First-principles data

According to r2SCAN ΔSCF on r2SCAN+rVV10 geometries, an S atom (in F3S; bonded to 3 F, and to 2 Ru of the surface) of reacted SF4 (split into F3S (on Ru) and F (on Ru)) on bare Ru(0001) (coverage 0.99 per nm²) (remark: its lab check passed, but had no case like this; other products may be lower) has a core-level S 2p3/2 binding energy (from the Fermi level, calibrated to one measured line) of 166.02 eV. At the r2SCAN ΔSCF on r2SCAN+rVV10 geometries level, an S atom (bonded to 3 Ir of the surface) of adsorbed atomic S on Ir(111) surface with a 1/4 ML (2×2) oxygen overlayer in fcc hollow sites (coverage 0.98 × 10¹⁴ cm⁻²) shows a core-level S 2p3/2 binding energy (from the Fermi level, calibrated to one measured line) of 161.95 eV. At the PBEsol ΔSCF on r2SCAN+rVV10 geometries level, an S atom (in F3S; bonded to 3 F, and to O of the surface) of reacted SF6 (split into F3S (on O) and 3 × F (on Mo)) on 0.5 ML O(3-fold hollow)/Mo(110)-(2×1) (coverage 0.89 × 10¹⁴ cm⁻²) (remark: its lab check passed, but had no case like this; other products may be lower) shows a core-level S 2p3/2 binding energy (from the Fermi level, calibrated to one measured line) of 167.92 eV. At the r2SCAN ΔSCF on r2SCAN+rVV10 geometries level, an S atom (bonded to H and C, and to 2 Ru of the surface) of intact adsorbed EtSH on pristine RuAl(110) (coverage 1.00 × 10¹⁴ cm⁻²) (remark: its lab check passed, but had no case like this; at best metastable, as a reacted form is lower) shows a core-level S 2p3/2 binding energy (from the Fermi level, calibrated to one measured line) of 164.12 eV. At the HSE06 ΔSCF on r2SCAN+rVV10 geometries level, an S atom (bonded to H and C, and to Hf of the surface) of intact adsorbed BuSH on amorphous HfO2 surface at a coverage of 6.7 OH per nm² (coverage 0.84 × 10¹⁴ cm⁻²) (remark: its lab check passed, but had no case like this; one small patch, and a learned potential made the glass) shows a core-level S 2p3/2 binding energy (from the vacuum level of the adsorbate-free surface, calibrated to one measured line) of 168.25 eV. According to PBEsol ΔSCF on r2SCAN+rVV10 geometries, an S atom (bonded to 2 C, and to Ti of the surface) of intact adsorbed thiophene on bare C54-TiSi2(001) (coverage 0.64 per nm²) (remark: its lab check passed, but had no case like this; the thin slab distorts; the surface is metastable, as it has a lower form) has a core-level S 2p3/2 binding energy (from the Fermi level, calibrated to one measured line) of 163.38 eV. According to RPBE ΔSCF on r2SCAN+rVV10 geometries, an S atom (in C4H9S; bonded to C, and to 3 Co of the surface) of reacted BuSH (split into C4H9S (on Co) and H (on Co)) on bare Co(0001) (coverage 1.19 per nm²) (remark: its lab check passed, but had no case like this; other products may be lower) has a core-level S 2p3/2 binding energy (from the Fermi level, calibrated to one measured line) of 162.13 eV. According to r2SCAN ΔSCF on r2SCAN+rVV10 geometries, an S atom (bonded to C, and to Si of the surface) of intact adsorbed COS on bare Si(100), with buckled dimers (p(2×2)) (coverage 0.85 per nm²) (remark: its lab check passed, but had no case like this; partly dissociated, with a bond stretched by over 18%) has a core-level S 2p3/2 binding energy (from the vacuum level of the adsorbate-free surface, calibrated to one measured line) of 166.76 eV. At the HSE06 ΔSCF on r2SCAN+rVV10 geometries level, an S atom (bonded to 2 H, and to Al of the surface; donating an H bond to F) of intact adsorbed H2S on amorphous Al2O3 with 7.2 F per nm² (coverage 0.90 per nm²) (remark: its lab check passed, but had no case like this; one small patch, and a learned potential made the glass; the surface is metastable, as it has a lower form; a bond of the surface opens) shows a core-level S 2p3/2 binding energy (from the vacuum level of the adsorbate-free surface, calibrated to one measured line) of 171.19 eV. At the PBEsol ΔSCF on r2SCAN+rVV10 geometries level, a surface S atom (bonded to H and Zn, and to Si of the adsorbate; 0.1 Å below the adsorbate-free surface's top heavy atom) beside the adsorbed product of the step S-H* + SiMe3(NMe2) → S-SiMe3* + HNMe2 on zinc-blende ZnS(110), with one H2S for each top Zn, a third of them split into SH and H (coverage 0.82 × 10¹⁴ cm⁻²) (remark: its lab check passed, but had no case like this; the surface is metastable, as it has a lower form; the product may have lower forms) shows a core-level S 2p3/2 binding energy (from the vacuum level of the adsorbate-free surface, calibrated to one measured line) of 167.96 eV and a core-level S 2p3/2 binding-energy shift (relative to the substrate's own line) of 1.48 eV. At the PBEsol ΔSCF on r2SCAN+rVV10 geometries level, an S atom (bonded to 2 O, and to Ni of the surface) of intact adsorbed SO2 on pristine NiAl(110) (coverage 1.08 × 10¹⁴ cm⁻²) (remark: its lab check passed, but had no case like this) shows a core-level S 2p3/2 binding energy (from the Fermi level, calibrated to one measured line) of 164.50 eV. According to PBEsol ΔSCF on r2SCAN+rVV10 geometries, an S atom (bonded to 2 C, and to Rh of the surface) of intact adsorbed thiophene on bare Rh(111) (coverage 1.01 per nm²) (remark: its lab check passed, but had no case like this; at best metastable, as a reacted form is lower) has a core-level S 2p3/2 binding energy (from the Fermi level, calibrated to one measured line) of 163.59 eV.